Relaxed structures from a DFT study of a Ge vacancy near the interface of HfO2/SiO2 on Si0.75Ge0.25(001) strained to Si

They can include metastable forms and reference structures, such as a clean host or a free molecule. Learned potentials proposed many of the starting structures, and made any amorphous part.

A periodic cell (Ge21H4Hf33O130Si100, charge -2), relaxed in r2SCAN:
288
Lattice="10.8885 0 0 0 10.8885 0 1.0626 -0.3853 38.1647" pbc="T T T"
O 2.909 2.78 0.015
O 8.302 8.158 0.086
Si 9.47 9.291 0.23
Si 4 4.003 0.273
Si 2.081 7.089 0.335
Si 4.029 9.493 0.303
Si 7.168 7.037 0.412
Si 7.449 1.821 0.534
Si 1.557 1.986 0.46
Si 9.13 3.537 0.532
Si 0.258 8.127 1.477
Ge 2.74 0.144 1.579
Si 8.524 0.083 1.649
Si 5.62 2.826 1.63
Ge 5.555 8.238 1.637
Ge 8.276 5.408 1.699
Si 2.869 5.458 1.756
Ge 0.12 3.149 2.007
Si 9.956 6.618 2.896
Si 4.16 1.513 2.971
Si 4.306 6.776 3.029
Si 1.504 9.511 2.977
Ge 7.041 9.615 2.96
Si 9.832 1.358 3.107
Si 6.927 4.09 3.136
Si 0.532 4.947 3.952
Si 5.562 0.059 4.342
Ge 2.665 2.988 4.334
Si 2.907 8.137 4.335
Ge 8.486 8.068 4.29
Si 0.259 -0.025 4.449
Si 8.357 2.676 4.403
Si 5.626 5.466 4.479
Si 1.552 6.601 5.524
Si 9.853 4.048 5.634
Si 6.982 1.324 5.713
Si 4.253 4.06 5.75
Si 4.281 9.499 5.724
Si 9.772 9.472 5.716
Si 1.629 1.356 5.786
Si 7.073 6.786 5.767
Ge 0.224 7.998 7.003
Ge 8.373 -0.057 7.089
Si 2.977 -0.011 7.131
Si 0.21 2.676 7.124
Ge 5.624 2.675 7.098
Si 8.485 5.408 7.055
Ge 2.924 5.458 7.115
Si 5.684 8.154 7.113
Ge 1.577 9.454 8.44
Si 4.308 1.325 8.546
Si 9.747 1.314 8.487
Si 1.559 4.062 8.496
Ge 7.048 4.076 8.457
Si 9.751 6.746 8.518
Si 4.336 6.781 8.5
Si 7.022 9.491 8.523
Si 11.057 -0.084 9.835
Si 5.705 -0.014 9.899
Ge 8.371 2.65 9.905
Si 2.958 2.748 9.858
Si 5.667 5.418 9.879
Si 11.112 5.403 9.9
Ge 2.979 8.127 9.913
Si 8.387 8.128 9.884
Si 1.565 1.326 11.074
Si 9.718 4.065 11.24
Si 7.006 6.777 11.239
Si 4.334 4.069 11.305
Si 1.579 6.756 11.288
Si 4.381 9.518 11.251
Si 9.716 9.488 11.305
Si 7.016 1.3 11.363
Ge 2.968 0.062 12.48
Ge 11.072 2.6 12.497
Si 11.113 8.13 12.649
Si 5.673 2.688 12.729
Ge 8.351 5.426 12.658
Si 2.997 5.483 12.665
Ge 5.696 8.139 12.704
Si 8.358 -0.072 12.756
Ge 1.578 4.016 13.846
Si 1.653 9.551 13.856
Si 4.298 1.293 14.049
Si 9.779 1.275 14.037
Si 6.996 4.06 14.135
Si 9.758 6.801 14.053
Si 4.248 6.866 14.157
Ge 7.049 9.474 14.308
Si 2.65 2.458 15.209
Si 10.931 5.156 15.198
Si 0.557 0.139 15.276
Si 8.722 2.927 15.297
Si 3.271 8.732 15.332
Si 5.855 5.722 15.422
Si 5.071 10.373 15.365
Si 8.264 7.791 15.598
O 1.583 1.332 15.743
O 9.832 4.052 15.797
O 7.078 6.706 15.893
H 0.806 5.756 16.317
O 3.065 3.26 16.571
O 8.188 2.168 16.659
O 11.196 10.221 16.702
H 5.309 -0.091 16.778
O 2.495 8.635 16.827
O 5.128 5.377 16.856
O 8.905 8.043 17.112
Si 1.286 9.342 17.665
Si 7.874 2.695 18.148
Si 2.601 3.35 18.109
O 6.492 3.535 18.065
O 10.042 5.889 18.176
O 1.08 3.951 18.252
Si 5.321 4.632 18.26
Si 9.796 7.482 18.346
O 11.23 8.229 18.378
O 9.237 3.442 18.665
O 2.679 1.88 18.762
O 3.837 4.187 18.784
Si 10.512 4.466 18.807
O 1.949 10.241 18.85
O 7.464 1.486 19.125
O 5.936 5.56 19.449
Si 2.05 0.734 19.687
O 9.02 7.735 19.79
O 11.436 1.256 20.062
O 6.649 10.076 20.16
Si 7.518 0.551 20.423
O 10.723 4.711 20.388
O 9.108 0.249 20.643
Si 6.369 5.185 20.963
O 2.902 0.562 21.052
Si 10.379 1.029 21.234
O 7.814 4.533 21.255
Si 9.192 7.987 21.383
Hf 5.982 8.799 21.483
O 5.266 4.16 21.609
O 6.362 6.658 21.67
O 7.047 1.226 21.808
O 3.234 5.763 21.839
O 10.35 8.955 21.773
Hf 9.708 4.464 21.99
O 4.126 8.237 22.042
O 10.02 2.415 22.076
O 9.313 6.578 22.243
O 7.845 8.562 22.21
O 2.833 3.146 22.339
O 1.531 7.699 22.333
Si 3.871 4.369 22.365
O 11.036 0.284 22.519
Si 2.998 7.192 22.544
O 5.382 10.278 22.748
Hf 3.124 1.039 22.956
O 11.273 4.815 23.32
Hf 0.676 9.239 23.307
Hf 7.568 6.637 23.492
O 2.57 9.957 23.467
Hf 6.559 0.862 23.7
O 4.881 1.962 23.749
O 1.573 1.822 23.911
O 3.821 4.606 24.023
O 6.452 5.017 23.991
Hf 10.418 1.546 24.14
O 8.841 4.871 24.124
O 8.39 1.987 24.177
O 3.335 7.217 24.218
O 5.866 7.625 24.2
Hf 4.424 9.205 24.304
Hf 1.826 3.835 24.354
O 11.441 7.837 24.84
Hf 10.407 6.04 24.908
O 10.615 10.609 24.916
O 8.705 7.458 24.954
O 6.201 10.163 25.064
O 3.697 0.347 25.231
Hf 7.482 3.616 25.188
Hf 5.023 5.934 25.158
O 10.981 3.077 25.438
O 1.36 5.49 25.638
O 6.56 1.686 25.712
Hf 4.519 2.206 25.895
O 2.697 3.019 26.077
O 5.566 4.022 26.1
Hf 2.139 7.326 26.191
O 3.696 8.784 26.203
O 6.674 6.29 26.497
O 3.739 6.033 26.676
O 8.577 9.782 26.696
O 9.77 6.012 26.78
Hf 6.796 -0.222 26.933
O 1.433 0.785 27.023
Hf 8.279 7.599 26.958
O 1.264 9.133 27.044
Hf 10.497 10.428 26.98
O 7.973 3.775 27.076
Hf 2.997 10.484 27.087
O 9.897 1.461 27.215
Hf 0.918 2.723 27.35
O 4.669 0.903 27.523
O 6.453 8.849 27.731
Hf 6.49 4.933 28.074
O 1.936 6.924 28.242
O 9.956 7.969 28.183
O 7.238 1.154 28.368
O 10.366 3.93 28.37
O 2.217 3.809 28.492
Hf 8.852 2.511 28.563
O 4.884 3.694 28.631
Hf 3.366 5.483 28.676
O 8.005 6.196 28.714
Hf 9.937 5.871 28.936
O 5.206 6.415 29.018
O 2.754 9.751 29.048
O 10.6 10.351 29.055
Hf 0.819 8.531 29.161
Hf 5.57 1.895 29.404
O 0.903 1.884 29.52
O 7.28 3.494 29.576
Hf 5.72 8.366 29.568
O 5.38 10.535 29.858
O 3.688 1.537 30.066
O 11.055 6.956 30.274
O 9.262 1.906 30.445
Hf 2.323 3.003 30.39
O 2.876 5.135 30.548
O 7.345 8.233 30.523
Hf 3.568 10.403 30.724
Hf 10.878 0.511 30.779
O 9.517 4.705 30.891
O 4.361 8.512 31.056
O 0.904 9.388 31.062
O 5.811 2.54 31.413
Hf 7.902 3.278 31.585
O 1.902 0.892 31.81
O 1.016 3.718 31.824
Si 10.539 4.537 32.129
Si 7.683 8.427 32.097
O 3.469 3.409 32.239
O 7.029 4.966 32.21
O 9.149 7.871 32.337
Hf 11.145 7.9 32.342
O 9.844 0.117 32.45
O 2.366 7.24 32.425
O 7.435 9.975 32.462
Si 4.798 2.633 32.705
Hf 2.486 5.214 32.655
O 7.767 1.72 32.769
O 11.202 5.845 32.792
O 6.468 7.618 32.904
O 3.17 9.87 32.881
O 4.224 1.139 33.037
Si 8.366 0.268 33.1
O 4.69 5.976 33.095
Si 2.709 0.508 33.209
O 9.693 3.623 33.204
Hf 4.021 7.982 33.152
Si 6.341 5.963 33.25
O 5.409 3.357 34.02
O 11.167 8.758 34.103
O 1.916 0.8 34.548
O 2.423 5.234 34.591
O 7.165 5.866 34.641
O 8.197 0.089 34.71
Si 9.936 3.458 34.894
O 3.383 7.641 34.975
O 11.475 2.923 35.162
O 8.742 2.517 35.386
O 9.599 4.944 35.403
O 9.236 7.494 35.363
O 3.448 2.598 35.463
Si 10.728 8.165 35.548
Si 5.077 2.855 35.581
Si 8.457 6.094 35.627
Si 2.422 6.475 35.644
Si 7.753 1.264 35.745
O 6.148 1.607 35.667
Si 1.92 2.028 35.652
O 11.791 6.988 35.858
O 5.421 3.875 36.784
O 10.802 9.235 36.776
O 2.865 5.909 37.077
O 7.83 6.031 37.104
O 8.09 0.789 37.227
O 1.78 1.473 37.155
H 10.626 3.544 37.334
H 5.756 9.707 37.274
O 4.031 7.979 37.935

A periodic cell (Ge21H4Hf33O130Si100, charge -1, net moment 1 μB), relaxed in r2SCAN:
288
Lattice="10.8885 0 0 0 10.8885 0 1.0626 -0.3853 38.1647" pbc="T T T"
O 2.927 2.725 0.049
O 8.367 8.115 0.11
Si 4.107 3.85 0.248
Si 9.538 9.242 0.229
Si 4.074 9.298 0.264
Si 1.651 1.76 0.379
Si 2.011 6.917 0.383
Si 7.266 6.961 0.419
Si 7.654 1.823 0.502
Si 9.368 3.571 0.607
Ge 2.845 0.003 1.51
Si 0.292 8.1 1.532
Si 8.586 0.039 1.647
Si 5.768 2.761 1.577
Ge 5.646 8.186 1.617
Ge 8.364 5.366 1.749
Si 3.09 5.368 1.774
Ge 0.304 2.776 1.998
Si 4.349 1.349 2.82
Si 9.902 6.707 2.976
Si 1.524 9.53 2.991
Ge 7.064 9.609 2.957
Si 6.93 4.101 3.136
Si 4.367 6.828 3.074
Si 9.817 1.278 3.193
Ge 2.044 3.932 3.566
Si 5.596 0.052 4.342
Si 8.36 2.715 4.407
Ge 8.447 8.119 4.351
Si 2.915 8.193 4.353
Si 0.282 -0.032 4.522
Si 0.312 5.402 4.48
Si 5.632 5.485 4.497
Si 3.991 4.134 5.458
Si 1.636 1.542 5.599
Si 6.932 1.399 5.703
Si 4.247 9.582 5.741
Si 9.722 4.092 5.791
Si 7.016 6.843 5.8
Si 1.526 6.901 5.766
Si 9.712 9.542 5.761
Ge 5.408 2.751 6.931
Si 2.872 0.125 7.047
Ge 8.302 0.033 7.105
Si 0.202 2.691 7.105
Ge 2.88 5.486 7.096
Si 8.361 5.474 7.143
Si 5.619 8.219 7.128
Ge 11.012 8.18 7.171
Ge 6.86 4.114 8.411
Si 4.222 1.392 8.495
Si 9.691 1.393 8.487
Si 1.498 4.112 8.486
Si 4.273 6.833 8.496
Ge 1.536 9.621 8.482
Si 6.964 9.556 8.528
Si 9.672 6.803 8.577
Si 2.899 2.808 9.847
Si 10.985 0.02 9.872
Si 5.628 0.059 9.87
Ge 8.256 2.715 9.861
Si 11.054 5.448 9.908
Si 5.579 5.476 9.892
Ge 2.908 8.195 9.897
Si 8.312 8.198 9.912
Si 1.5 1.416 11.09
Si 9.621 4.122 11.216
Si 6.931 6.836 11.245
Si 4.316 9.582 11.235
Si 6.94 1.36 11.348
Si 4.255 4.125 11.313
Si 1.513 6.821 11.283
Si 9.65 9.558 11.317
Ge 2.901 0.121 12.468
Ge 10.986 2.674 12.495
Si 11.047 8.191 12.646
Si 5.605 2.745 12.724
Si 2.925 5.545 12.666
Ge 8.282 5.486 12.655
Ge 5.626 8.203 12.704
Si 8.282 -0.008 12.755
Ge 1.503 4.08 13.844
Si 1.596 9.605 13.845
Si 4.232 1.343 14.039
Si 9.716 1.328 14.032
Si 9.695 6.857 14.046
Si 6.936 4.108 14.129
Si 4.19 6.915 14.157
Ge 6.987 9.531 14.31
Si 2.586 2.512 15.198
Si 10.865 5.218 15.2
Si 0.497 0.187 15.27
Si 8.663 2.975 15.296
Si 3.212 8.778 15.319
Si 5.801 5.765 15.422
Si 5.005 10.427 15.361
Si 8.211 7.843 15.601
O 1.516 1.388 15.727
O 9.765 4.11 15.786
O 7.019 6.762 15.871
H 0.74 5.824 16.313
O 8.14 2.202 16.648
O 3.026 3.304 16.554
O 11.144 10.261 16.69
H 5.239 -0.032 16.773
O 2.433 8.663 16.802
O 5.103 5.403 16.86
O 8.856 8.067 17.113
Si 1.236 9.376 17.652
Si 7.84 2.712 18.149
Si 2.569 3.381 18.098
O 6.449 3.538 18.07
O 1.045 3.976 18.226
O 10.008 5.913 18.173
Si 5.293 4.652 18.265
Si 9.755 7.505 18.346
O 11.182 8.265 18.365
O 9.206 3.466 18.648
O 2.66 1.908 18.74
O 3.803 4.22 18.776
Si 10.481 4.487 18.798
O 1.923 10.271 18.822
O 7.455 1.492 19.12
O 5.925 5.573 19.449
Si 2.043 0.757 19.669
O 8.989 7.747 19.794
O 11.434 1.278 20.057
O 6.655 10.071 20.152
Si 7.521 0.549 20.414
O 10.712 4.717 20.377
O 9.113 0.248 20.624
O 2.908 0.566 21.023
Si 6.379 5.181 20.955
Si 10.379 1.026 21.227
O 7.824 4.525 21.234
Si 9.19 7.984 21.387
Hf 5.996 8.79 21.473
O 5.281 4.149 21.597
O 6.38 6.65 21.671
O 7.057 1.217 21.805
O 3.248 5.749 21.832
O 10.361 8.94 21.764
Hf 9.712 4.455 21.986
O 10.024 2.408 22.076
O 4.147 8.221 22.053
O 9.315 6.57 22.238
O 7.851 8.563 22.222
O 2.852 3.132 22.329
O 1.548 7.686 22.324
Si 3.888 4.356 22.356
O 11.039 0.27 22.505
Si 3.013 7.175 22.542
O 5.391 10.265 22.742
Hf 3.144 1.021 22.931
O 11.29 4.798 23.311
Hf 0.692 9.224 23.296
Hf 7.579 6.622 23.496
O 2.586 9.948 23.453
Hf 6.577 0.839 23.696
O 4.895 1.937 23.748
O 1.595 1.798 23.895
O 3.84 4.589 24.014
O 6.469 4.993 23.987
Hf 10.437 1.527 24.13
O 8.859 4.852 24.117
O 8.41 1.964 24.175
O 3.346 7.196 24.216
O 5.879 7.599 24.211
Hf 1.846 3.813 24.338
Hf 4.439 9.184 24.298
O 11.462 7.817 24.832
Hf 10.43 6.019 24.898
O 10.645 10.59 24.908
O 8.728 7.435 24.954
O 6.229 10.132 25.056
O 3.725 0.309 25.237
Hf 7.503 3.592 25.182
Hf 5.042 5.906 25.156
O 11.007 3.053 25.429
O 1.381 5.466 25.628
O 6.58 1.657 25.708
Hf 4.542 2.174 25.888
O 2.72 2.995 26.064
O 5.587 3.992 26.099
Hf 2.159 7.298 26.181
O 3.722 8.751 26.201
O 6.704 6.254 26.495
O 3.761 6.003 26.676
O 8.612 9.752 26.692
O 9.796 5.981 26.774
Hf 6.827 -0.263 26.924
O 1.47 0.755 27.026
Hf 8.306 7.566 26.955
O 1.292 9.101 27.044
Hf 10.532 10.4 26.966
O 8.001 3.739 27.072
Hf 3.032 10.45 27.087
O 9.938 1.432 27.208
Hf 0.952 2.695 27.332
O 4.702 0.871 27.525
O 6.5 8.806 27.734
Hf 6.519 4.897 28.068
O 1.952 6.884 28.239
O 9.983 7.929 28.19
O 7.276 1.116 28.357
O 10.401 3.896 28.364
Hf 8.887 2.478 28.55
O 2.255 3.774 28.488
O 4.917 3.652 28.635
Hf 3.39 5.457 28.669
O 8.035 6.155 28.717
Hf 9.969 5.838 28.924
O 5.235 6.376 29.017
O 2.792 9.696 29.048
O 10.636 10.315 29.049
Hf 0.847 8.493 29.154
Hf 5.61 1.857 29.385
O 0.946 1.85 29.522
O 7.316 3.454 29.573
Hf 5.775 8.317 29.574
O 5.422 10.471 29.844
O 3.739 1.485 30.069
O 11.085 6.919 30.281
O 9.298 1.864 30.437
Hf 2.378 2.956 30.375
O 7.395 8.187 30.544
O 2.919 5.098 30.552
Hf 3.617 10.34 30.714
Hf 10.921 0.473 30.763
O 9.563 4.653 30.895
O 4.423 8.456 31.079
O 0.944 9.342 31.06
O 5.868 2.483 31.409
Hf 7.948 3.229 31.57
O 1.96 0.83 31.79
O 1.075 3.667 31.822
Si 10.598 4.489 32.119
Si 7.732 8.387 32.114
O 3.527 3.362 32.239
O 7.088 4.916 32.228
Hf 11.191 7.853 32.329
O 9.9 0.078 32.447
O 9.198 7.83 32.366
O 2.419 7.192 32.45
O 7.486 9.935 32.484
Hf 2.538 5.162 32.646
Si 4.852 2.576 32.693
O 7.826 1.686 32.785
O 11.259 5.796 32.786
O 6.525 7.573 32.933
O 3.222 9.811 32.895
O 4.276 1.087 33.041
Si 8.427 0.231 33.099
O 4.75 5.924 33.115
Si 2.761 0.453 33.185
O 9.768 3.579 33.213
Hf 4.07 7.927 33.174
Si 6.401 5.918 33.261
O 5.468 3.287 34.02
O 11.231 8.702 34.109
O 1.95 0.758 34.51
O 2.465 5.155 34.597
O 8.283 0.058 34.717
O 7.23 5.811 34.659
Si 10.008 3.425 34.884
O 3.45 7.544 35.022
O 11.53 2.869 35.205
O 8.801 2.509 35.396
O 9.684 4.904 35.426
O 9.293 7.452 35.394
O 3.513 2.52 35.482
Si 10.794 8.113 35.547
Si 1.978 1.956 35.627
Si 5.14 2.784 35.565
Si 8.527 6.042 35.631
Si 7.842 1.236 35.74
O 6.228 1.553 35.699
Si 2.464 6.383 35.656
O 11.848 6.936 35.885
O 5.471 3.801 36.789
O 10.874 9.184 36.788
O 1.859 1.316 37.103
O 2.829 5.767 37.114
O 7.91 5.96 37.122
O 8.233 0.79 37.224
H 5.7 9.468 37.165
H 10.938 3.633 37.452
O 4.087 7.719 38.044

A periodic cell (Ge21H4Hf33O130Si100, charge -1, net moment 1 μB), relaxed in r2SCAN:
288
Lattice="10.8885 0 0 0 10.8885 0 1.0626 -0.3853 38.1647" pbc="T T T"
O 2.865 2.762 0.024
O 8.33 8.126 0.13
Si 4.056 3.881 0.209
Si 9.482 9.274 0.232
Si 1.605 1.76 0.321
Si 2.007 7.073 0.318
Si 4.097 9.38 0.315
Si 7.219 6.982 0.434
Si 7.53 1.809 0.502
Si 9.175 3.585 0.518
Si 0.266 8.163 1.535
Ge 2.84 0.074 1.55
Si 5.678 2.783 1.597
Si 3.063 5.491 1.641
Si 8.53 0.062 1.674
Ge 5.598 8.166 1.682
Ge 0.132 2.793 1.805
Ge 8.304 5.382 1.777
Si 4.176 1.532 2.917
Si 9.874 6.74 2.96
Si 1.53 9.567 3.009
Ge 6.991 9.654 2.988
Ge 1.836 3.996 3.086
Si 4.335 6.763 3.136
Si 9.818 1.305 3.193
Si 6.886 4.086 3.163
Si 5.512 0.148 4.382
Si 8.352 2.708 4.425
Si 0.32 5.385 4.428
Ge 8.42 8.148 4.383
Si 2.914 8.192 4.37
Si 0.39 0.092 4.541
Si 5.497 5.319 4.582
Si 3.927 3.802 5.664
Si 9.799 9.574 5.742
Si 6.959 1.383 5.757
Si 1.842 1.626 5.765
Si 9.759 4.071 5.783
Si 1.576 6.828 5.757
Si 6.976 6.76 5.784
Si 4.261 9.569 5.773
Ge 8.356 -0.002 7.119
Ge 5.532 2.724 7.102
Ge 2.913 5.415 7.133
Si 8.396 5.461 7.145
Si 5.649 8.182 7.138
Si 2.939 0.078 7.162
Si 0.249 2.709 7.156
Ge 11.064 8.147 7.152
Si 9.74 1.369 8.506
Ge 6.963 4.105 8.498
Si 4.305 6.792 8.511
Si 7.005 9.522 8.538
Ge 1.567 9.567 8.524
Si 4.299 1.349 8.595
Si 1.521 4.113 8.561
Si 9.709 6.795 8.575
Si 5.693 0.009 9.932
Si 11.025 -0.009 9.898
Ge 8.335 2.69 9.918
Si 2.94 2.785 9.892
Si 5.625 5.461 9.926
Si 11.074 5.451 9.95
Ge 2.953 8.155 9.93
Si 8.352 8.176 9.929
Si 1.542 1.387 11.122
Si 4.3 4.106 11.345
Si 9.675 4.105 11.267
Si 1.551 6.804 11.321
Si 6.973 6.821 11.275
Si 4.361 9.541 11.273
Si 9.686 9.537 11.343
Si 6.998 1.333 11.388
Ge 2.947 0.093 12.496
Ge 11.039 2.651 12.531
Si 2.965 5.523 12.696
Ge 8.319 5.467 12.685
Ge 5.668 8.176 12.742
Si 11.086 8.176 12.678
Si 8.33 -0.032 12.794
Si 5.651 2.721 12.751
Ge 1.548 4.061 13.878
Si 1.635 9.589 13.876
Si 4.275 1.321 14.066
Si 9.759 1.313 14.065
Si 9.731 6.84 14.072
Si 6.972 4.093 14.153
Si 4.224 6.897 14.185
Ge 7.021 9.513 14.341
Si 2.629 2.491 15.224
Si 10.905 5.202 15.226
Si 0.538 0.172 15.299
Si 8.7 2.965 15.315
Si 3.248 8.759 15.35
Si 5.832 5.746 15.443
Si 5.042 10.409 15.395
Si 8.239 7.823 15.62
O 1.562 1.367 15.76
O 9.805 4.094 15.812
O 7.053 6.737 15.901
H 0.781 5.811 16.338
O 3.062 3.291 16.577
O 8.156 2.199 16.661
O 11.176 10.242 16.713
H 5.276 -0.05 16.805
O 2.465 8.641 16.831
O 5.118 5.387 16.872
O 8.886 8.065 17.126
Si 1.264 9.355 17.675
Si 2.589 3.37 18.116
O 6.465 3.533 18.099
Si 7.856 2.706 18.162
O 1.064 3.965 18.239
O 10.022 5.901 18.177
Si 5.305 4.644 18.28
Si 9.777 7.493 18.358
O 11.209 8.244 18.387
O 9.223 3.453 18.666
O 2.676 1.896 18.754
O 3.817 4.211 18.799
Si 10.498 4.478 18.806
O 1.947 10.254 18.844
O 7.47 1.474 19.115
O 5.93 5.579 19.454
Si 2.053 0.747 19.681
O 8.999 7.736 19.798
O 11.439 1.268 20.052
O 6.659 10.064 20.15
Si 7.526 0.54 20.415
O 10.725 4.718 20.384
O 9.116 0.241 20.633
O 2.911 0.563 21.038
Si 6.378 5.182 20.961
Si 10.384 1.024 21.224
O 7.824 4.527 21.238
Si 9.191 7.984 21.389
Hf 5.993 8.788 21.472
O 5.277 4.149 21.598
O 6.375 6.651 21.674
O 7.055 1.216 21.799
O 3.244 5.751 21.827
O 10.357 8.947 21.764
Hf 9.712 4.457 21.985
O 4.14 8.223 22.046
O 10.026 2.409 22.07
O 9.317 6.572 22.243
O 7.849 8.561 22.22
O 2.843 3.135 22.327
O 1.542 7.688 22.319
Si 3.881 4.357 22.351
O 11.049 0.276 22.503
Si 3.006 7.177 22.535
O 5.39 10.266 22.737
Hf 3.136 1.025 22.943
O 11.285 4.806 23.308
Hf 0.687 9.228 23.293
Hf 7.576 6.627 23.494
O 2.581 9.947 23.454
Hf 6.571 0.844 23.689
O 4.892 1.947 23.74
O 1.586 1.807 23.9
O 3.833 4.591 24.01
O 6.463 4.999 23.98
Hf 10.43 1.533 24.123
O 8.853 4.857 24.115
O 8.402 1.971 24.165
O 3.34 7.199 24.21
O 5.873 7.607 24.203
Hf 1.839 3.822 24.336
Hf 4.434 9.187 24.289
O 11.456 7.822 24.827
Hf 10.423 6.026 24.895
O 8.723 7.446 24.948
O 10.629 10.594 24.897
Hf 5.033 5.915 25.145
O 6.216 10.142 25.052
O 3.711 0.327 25.221
Hf 7.496 3.598 25.172
O 10.993 3.066 25.421
O 1.374 5.474 25.628
O 6.573 1.666 25.701
Hf 4.534 2.189 25.878
O 2.711 3.004 26.061
O 5.581 4.003 26.09
Hf 2.151 7.309 26.175
O 3.711 8.764 26.193
O 6.694 6.266 26.482
O 3.754 6.015 26.669
O 8.597 9.764 26.683
O 9.785 5.991 26.77
Hf 6.812 -0.25 26.917
Hf 8.293 7.58 26.945
O 1.451 0.767 27.008
O 1.277 9.113 27.032
Hf 10.517 10.412 26.954
O 7.991 3.752 27.062
Hf 3.014 10.465 27.07
O 9.919 1.445 27.194
Hf 0.935 2.707 27.323
O 4.689 0.882 27.51
O 6.487 8.812 27.717
Hf 6.506 4.91 28.052
O 1.944 6.899 28.234
O 9.968 7.942 28.18
O 7.262 1.131 28.346
O 10.385 3.91 28.358
Hf 8.873 2.491 28.539
O 2.237 3.786 28.479
O 4.902 3.667 28.613
Hf 3.377 5.465 28.659
O 8.017 6.171 28.706
Hf 9.95 5.849 28.916
O 5.221 6.384 29.007
O 2.765 9.72 29.034
O 10.614 10.328 29.034
Hf 0.827 8.505 29.145
Hf 5.595 1.878 29.364
O 0.918 1.863 29.499
O 7.298 3.469 29.56
Hf 5.76 8.324 29.552
O 5.411 10.486 29.82
O 3.723 1.506 30.045
O 11.065 6.928 30.271
O 9.275 1.878 30.429
Hf 2.349 2.964 30.362
O 2.901 5.104 30.541
O 7.376 8.197 30.527
Hf 10.894 0.485 30.746
Hf 3.609 10.363 30.684
O 9.533 4.667 30.887
O 4.399 8.47 31.046
O 0.901 9.354 31.05
O 5.843 2.505 31.387
Hf 7.923 3.244 31.56
O 1.939 0.852 31.747
O 1.043 3.681 31.809
Si 10.566 4.501 32.112
Si 7.704 8.395 32.099
O 3.492 3.37 32.229
O 7.065 4.928 32.231
Hf 11.157 7.867 32.32
O 9.873 0.091 32.431
O 2.385 7.205 32.416
O 9.164 7.829 32.356
O 7.459 9.943 32.466
Hf 2.506 5.176 32.629
Si 4.825 2.59 32.667
O 7.794 1.695 32.77
O 11.227 5.808 32.78
O 6.49 7.585 32.912
O 3.191 9.828 32.852
O 4.255 1.097 33.007
Si 8.399 0.24 33.081
Si 2.735 0.47 33.142
O 4.715 5.938 33.098
Hf 4.042 7.945 33.128
O 9.734 3.586 33.203
Si 6.365 5.932 33.255
O 5.445 3.3 33.992
O 11.173 8.727 34.098
O 1.906 0.785 34.449
O 2.435 5.193 34.582
O 8.255 0.061 34.7
O 7.171 5.837 34.666
Si 9.964 3.435 34.875
O 3.399 7.605 34.971
O 11.497 2.892 35.187
O 3.48 2.538 35.441
O 8.772 2.503 35.397
O 9.623 4.917 35.403
O 9.239 7.471 35.395
Si 5.109 2.789 35.53
Si 10.737 8.139 35.537
Si 1.945 1.968 35.578
Si 8.474 6.06 35.632
Si 2.424 6.443 35.613
Si 7.801 1.231 35.724
O 6.188 1.553 35.663
O 11.798 6.964 35.858
O 5.444 3.803 36.753
O 10.811 9.203 36.786
O 1.848 1.282 37.032
O 2.828 5.88 37.076
O 7.874 5.978 37.132
O 8.151 0.767 37.215
H 5.825 9.567 37.276
H 10.703 3.66 37.355
O 4.044 7.907 37.974
